Simulation summary

formula & symmetry & method & result \\
\hline
rhombohedral Rh$_{3}$AgIn$_{4}$ & R$\bar{3}$m & DFT (r2SCAN) & states at the Fermi level per eV per atom of its element (Rh 4d) 0.46; states at the Fermi level per eV per atom of its element (Ag 4d) 0.054; states at the Fermi level per eV per atom of its element (In 5s) 0.034; states at the Fermi level per eV per atom of its element (In 5p) 0.19 \\
SrPt3 & R-3m & DFT (r2SCAN) & states at the Fermi level per eV per atom of its element (Sr 4d) 0.12; states at the Fermi level per eV per atom of its element (Pt 5d) 0.58 \\
hexagonal La$_{6}$RhSb$_{2}$ & P$\bar{6}$2m & r²SCAN+rVV10 & states at the Fermi level per eV per atom of its element (La 5d) 1.02; states at the Fermi level per eV per atom of its element (La 4f) 0.093; states at the Fermi level per eV per atom of its element (Rh 4d) 0.27; states at the Fermi level per eV per atom of its element (Sb 5s) 0.017; states at the Fermi level per eV per atom of its element (Sb 5p) 0.13 \\
orthorhombic Mg$_{8}$IrPd$_{2}$ & Immm & DFT (r2SCAN) & states at the Fermi level per eV per atom of its element (Ir 5d) 0.45; states at the Fermi level per eV per atom of its element (Pd 4d) 0.11 \\
tetragonal Ca$_{2}$Ag$_{3}$Zn$_{4}$In & P$\bar{4}$m2 & DFT (r2SCAN) & states at the Fermi level per eV per atom of its element (Ca 3d) 0.64; states at the Fermi level per eV per atom of its element (Ag 4d) 0.045; states at the Fermi level per eV per atom of its element (Zn 3d) 0.007; states at the Fermi level per eV per atom of its element (In 5s) 0.064; states at the Fermi level per eV per atom of its element (In 5p) 0.79 \\
Ti5Ga11 & P4mm & DFT (r2SCAN) & states at the Fermi level per eV per atom of its element (Ti 3d) 0.72; states at the Fermi level per eV per atom of its element (Ga 4s) 0.021; states at the Fermi level per eV per atom of its element (Ga 4p) 0.091 \\
YSc2Pd2 & P4/mbm & DFT (r2SCAN) & states at the Fermi level per eV per atom of its element (Y 4d) 1.20; states at the Fermi level per eV per atom of its element (Sc 3d) 0.94; states at the Fermi level per eV per atom of its element (Pd 4d) 0.13 \\
cubic VFeNiAl & F$\bar{4}$3m & DFT (r2SCAN) & states at the Fermi level per eV per atom of its element (V 3d) 0.41; states at the Fermi level per eV per atom of its element (Fe 3d) 0.15; states at the Fermi level per eV per atom of its element (Ni 3d) 0.12; states at the Fermi level per eV per atom of its element (Al 3p) 0.056 \\
orthorhombic LaTa$_{2}$N$_{4}$ & Cmcm & DFT (r2SCAN) & states at the Fermi level per eV per atom of its element (La 5d) 0.055; states at the Fermi level per eV per atom of its element (La 4f) 0.075; states at the Fermi level per eV per atom of its element (Ta 5d) 0.41; states at the Fermi level per eV per atom of its element (N 2p) 0.072 \\
hexagonal Y$_{6}$PdSb$_{2}$ & P$\bar{6}$2m & r²SCAN+rVV10 & states at the Fermi level per eV per atom of its element (Y 4d) 0.76; states at the Fermi level per eV per atom of its element (Pd 4d) 0.12; states at the Fermi level per eV per atom of its element (Sb 5s) 0.014; states at the Fermi level per eV per atom of its element (Sb 5p) 0.096 \\
tetragonal ScHfFeRu & P4mm & DFT (r2SCAN) & states at the Fermi level per eV per atom of its element (Sc 3d) 0.43; states at the Fermi level per eV per atom of its element (Hf 5d) 0.30; states at the Fermi level per eV per atom of its element (Fe 3d) 1.70; states at the Fermi level per eV per atom of its element (Ru 4d) 0.27 \\
orthorhombic Ba$_{2}$PdCu$_{3}$ & Fmmm & DFT (r2SCAN) & states at the Fermi level per eV per atom of its element (Ba 5d) 0.49; states at the Fermi level per eV per atom of its element (Pd 4d) 0.16; states at the Fermi level per eV per atom of its element (Cu 3d) 0.080 \\
rhombohedral La$_{4}$InAl$_{3}$ & R$\bar{3}$m & DFT (r2SCAN) & states at the Fermi level per eV per atom of its element (La 5d) 0.37; states at the Fermi level per eV per atom of its element (La 4f) 0.051; states at the Fermi level per eV per atom of its element (In 5s) 0.036; states at the Fermi level per eV per atom of its element (In 5p) 0.12; states at the Fermi level per eV per atom of its element (Al 3p) 0.17 \\
orthorhombic HfZrPd$_{2}$ & Amm2 & DFT (r2SCAN) & states at the Fermi level per eV per atom of its element (Hf 5d) 0.63; states at the Fermi level per eV per atom of its element (Zr 4d) 0.75; states at the Fermi level per eV per atom of its element (Pd 4d) 0.11 \\
hexagonal Zr$_{6}$MoBi$_{2}$ & P$\bar{6}$2m & DFT (r2SCAN) & states at the Fermi level per eV per atom of its element (Zr 4d) 0.68; states at the Fermi level per eV per atom of its element (Mo 4d) 0.49; states at the Fermi level per eV per atom of its element (Bi 6s) 0.005; states at the Fermi level per eV per atom of its element (Bi 6p) 0.073 \\
orthorhombic MgAlB$_{4}$ & Immm & DFT (r2SCAN) & states at the Fermi level per eV per atom of its element (Al 3p) 0.060; states at the Fermi level per eV per atom of its element (B 2p) 0.14 \\
MgNiAl3 & P21/m & DFT (r2SCAN) & states at the Fermi level per eV per atom of its element (Ni 3d) 0.29; states at the Fermi level per eV per atom of its element (Al 3p) 0.30 \\
monoclinic Pd$_{3}$Ag$_{2}$Au$_{4}$ & C2/m & DFT (r2SCAN) & states at the Fermi level per eV per atom of its element (Pd 4d) 0.35; states at the Fermi level per eV per atom of its element (Ag 4d) 0.041; states at the Fermi level per eV per atom of its element (Au 5d) 0.078 \\
hexagonal Ti$_{6}$NiIn$_{2}$ & P$\bar{6}$2m & DFT (r2SCAN) & states at the Fermi level per eV per atom of its element (Ti 3d) 0.73; states at the Fermi level per eV per atom of its element (Ni 3d) 0.29; states at the Fermi level per eV per atom of its element (In 5s) 0.008; states at the Fermi level per eV per atom of its element (In 5p) 0.13 \\
monoclinic Ca$_{2}$ScTcO$_{6}$ & P2$_{1}$/c & DFT (r2SCAN) & states at the Fermi level per eV per atom of its element (Ca 3d) 0.023; states at the Fermi level per eV per atom of its element (Sc 3d) 0.017; states at the Fermi level per eV per atom of its element (Tc 4d) 0.92; states at the Fermi level per eV per atom of its element (O 2p) 0.12 \\
rhombohedral RhPt$_{2}$Ag & R$\bar{3}$m & DFT (r2SCAN) & states at the Fermi level per eV per atom of its element (Rh 4d) 1.94; states at the Fermi level per eV per atom of its element (Pt 5d) 1.05; states at the Fermi level per eV per atom of its element (Ag 4d) 0.092 \\
tetragonal Pd$_{4}$Pt$_{5}$Ga$_{4}$ & I4/m & DFT (r2SCAN) & states at the Fermi level per eV per atom of its element (Pd 4d) 0.31; states at the Fermi level per eV per atom of its element (Pt 5d) 0.33; states at the Fermi level per eV per atom of its element (Ga 4s) 0.051; states at the Fermi level per eV per atom of its element (Ga 4p) 0.29 \\
hexagonal MnV$_{3}$S$_{8}$ & P6$_{3}$mc & DFT (r2SCAN) & states at the Fermi level per eV per atom of its element (Mn 3d) 0.055; states at the Fermi level per eV per atom of its element (V 3d) 0.24; states at the Fermi level per eV per atom of its element (S 3p) 0.080 \\
rhombohedral La$_{8}$Sb$_{3}$AsTe$_{4}$ & R$\bar{3}$m & r²SCAN+rVV10 & states at the Fermi level per eV per atom of its element (La 5d) 0.63; states at the Fermi level per eV per atom of its element (La 4f) 0.11; states at the Fermi level per eV per atom of its element (Sb 5s) 0.002; states at the Fermi level per eV per atom of its element (Sb 5p) 0.075; states at the Fermi level per eV per atom of its element (As 4s) 0.003; states at the Fermi level per eV per atom of its element (As 4p) 0.052 \\
orthorhombic Mg$_{2}$Co$_{5}$B$_{4}$ & Fmmm & DFT (r2SCAN) & states at the Fermi level per eV per atom of its element (Co 3d) 0.39; states at the Fermi level per eV per atom of its element (B 2p) 0.082 \\
VCo2Ni & P4/mmm & DFT (r2SCAN) & states at the Fermi level per eV per atom of its element (V 3d) 0.38; states at the Fermi level per eV per atom of its element (Co 3d) 0.42; states at the Fermi level per eV per atom of its element (Ni 3d) 0.17 \\
rhombohedral Cu$_{3}$CrTe$_{3}$S & R3m & DFT (r2SCAN) & states at the Fermi level per eV per atom of its element (Cu 3d) 0.14; states at the Fermi level per eV per atom of its element (Cr 3d) 0.63; states at the Fermi level per eV per atom of its element (Te 5s) 0.004; states at the Fermi level per eV per atom of its element (Te 5p) 0.29; states at the Fermi level per eV per atom of its element (S 3p) 0.14 \\
YPt4In & F-43m & DFT (r2SCAN) & states at the Fermi level per eV per atom of its element (Y 4d) 0.34; states at the Fermi level per eV per atom of its element (Pt 5d) 0.45; states at the Fermi level per eV per atom of its element (In 5s) 0.056; states at the Fermi level per eV per atom of its element (In 5p) 0.65 \\
cubic MgTiCoRh & F$\bar{4}$3m & DFT (r2SCAN) & states at the Fermi level per eV per atom of its element (Ti 3d) 0.50; states at the Fermi level per eV per atom of its element (Co 3d) 0.26; states at the Fermi level per eV per atom of its element (Rh 4d) 0.19 \\
orthorhombic Sc$_{2}$Pt$_{4}$Si$_{3}$ & Cmce & DFT (r2SCAN) & states at the Fermi level per eV per atom of its element (Sc 3d) 0.55; states at the Fermi level per eV per atom of its element (Pt 5d) 0.14; states at the Fermi level per eV per atom of its element (Si 3p) 0.21 \\
CaRh6Sb4 & P-6m2 & DFT (r2SCAN) & states at the Fermi level per eV per atom of its element (Ca 3d) 0.20; states at the Fermi level per eV per atom of its element (Rh 4d) 0.61; states at the Fermi level per eV per atom of its element (Sb 5s) 0.024; states at the Fermi level per eV per atom of its element (Sb 5p) 0.29 \\
cubic Mg$_{7}$TiH$_{16}$ & Fm$\bar{3}$m & DFT (r2SCAN) & states at the Fermi level per eV per atom of its element (Ti 3d) 0.23; states at the Fermi level per eV per atom of its element (H 1s) 0.015 \\